DFT results

r2SCAN+D3(BJ) run on triclinic BiTeSeCl4 (space group P-1) finished: heat of formation = -0.81 eV/atom
PBEsol run on monoclinic Tl3SeF (space group P21/m) finished: heat of formation = -0.81 eV/atom
AM05 run on rhombohedral Zn8Se4TeS3 (space group R3m) (remark: doubtful: it includes the strain energy of another functional's geometry) finished: heat of formation = -0.58 eV/atom
r2SCAN run on monoclinic Ba4ZnHgO6 (space group Cc) finished: heat of formation = -2.26 eV/atom